According to DFT (PBEsol), Ag10FeCu5 [I4mm, no. 107] (dopants far apart) has an electronic DOS in a window of about ±0.4 eV centered on the Fermi energy of 0.485 states/eV per atom, a spin polarization near the Fermi level of -41.01 %, a total magnetic moment per cell of 5.773 μB and a largest local spin magnetic moment μ_spin of 2.970 μB. According to r2SCAN meta-GGA, a neutral In-on-Y antisite (next to 2 In, 3 Te and 10 Y) in Y10In3Te3 [P-62m] (32-atom cell) has an electronic DOS in a window of about ±0.4 eV centered on the Fermi energy of 0.685 states/eV per atom. According to r2SCAN+rVV10, Zn substituting for Pd in PdSn5 [Fmmm] (1 in 4) has an electronic DOS in a window of about ±0.4 eV centered on the Fermi energy of 0.410 states/eV per atom. According to TM, L12 Ni3Fe [Pm-3m] has an electronic DOS in a window of about ±0.4 eV centered on the Fermi energy of 0.761 states/eV per atom, a spin polarization near the Fermi level of -62.86 % and a largest local spin magnetic moment μ_spin of 2.967 μB. As measured, Ni3Fe (Pm-3m) has an ordered moment of 2.99 μB (Cu3Au type, for Fe, ordered state). According to DFT (PBEsol), Nb2WCo9 [R3m, no. 160] has an electronic DOS in a window of about ±0.4 eV centered on the Fermi energy of 0.959 states/eV per atom. According to r2SCAN meta-GGA, a neutral vacancy on the Zr sublattice (V_Zr) (4-fold site) in Zr4GaC2 [Cmcm, no. 63] (42-atom host supercell) has an electronic DOS in a window of about ±0.4 eV centered on the Fermi energy of 0.484 states/eV per atom. According to DFT (PBEsol), Ti2SiMoC4 [P3m1, no. 156] has an electronic DOS in a window of about ±0.4 eV centered on the Fermi energy of 0.305 states/eV per atom. At the MS0 level, a neutral Sr-on-La antisite (site 3 of 3) in SrLa3Au4 [P4/mmm] (32-atom cell) shows an electronic DOS in a window of about ±0.4 eV centered on the Fermi energy of 0.695 states/eV per atom. According to r2SCAN+rVV10, NbCo4Ni [F-43m] has an electronic DOS in a window of about ±0.4 eV centered on the Fermi energy of 1.068 states/eV per atom, a spin polarization near the Fermi level of -59.00 % and a largest local spin magnetic moment μ_spin of 1.753 μB. According to DFT (PBEsol), a neutral vacancy on the Ru sublattice (V_Ru) (next to 6 Hf and 2 Nb) in Hf5NbRu6 [Immm, no. 71] (24-atom host supercell) has an electronic DOS in a window of about ±0.4 eV centered on the Fermi energy of 0.371 states/eV per atom. At the r2SCAN meta-GGA level, Hf2CSi [P6_3/mmc, no. 194] shows an electronic DOS in a window of about ±0.4 eV centered on the Fermi energy of 0.341 states/eV per atom. At the DFT (PBEsol) level, a neutral vacancy on the Sn sublattice (V_Sn) in Ba2Ag4SnGe3 [P-4m2, no. 115] (40-atom host supercell) shows an electronic DOS in a window of about ±0.4 eV centered on the Fermi energy of 0.506 states/eV per atom. At the r2SCAN meta-GGA level, a 2D slab of Ge9S9AsSe8 (dopants far apart) shows an electronic DOS in a window of about ±0.4 eV centered on the Fermi energy of 0.021 states/eV per atom. At the vdW-DF2 level, a neutral Mg interstitial in CaMgZn2Al [I-4m2] (25-atom cell) shows an electronic DOS in a window of about ±0.4 eV centered on the Fermi energy of 0.442 states/eV per atom. At the r2SCAN meta-GGA level, a neutral vacancy on the N sublattice (V_N) (next to 3 Hf and 3 Sc) in Sc2InHf2N5 [C2/m, no. 12] (30-atom host supercell) shows an electronic DOS in a window of about ±0.4 eV centered on the Fermi energy of 0.261 states/eV per atom. According to HSE06 hybrid DFT, Sc7BiTe2Se2 [P1, no. 1] (short dopant–dopant distance) has an electronic DOS in a window of about ±0.4 eV centered on the Fermi energy of 0.609 states/eV per atom.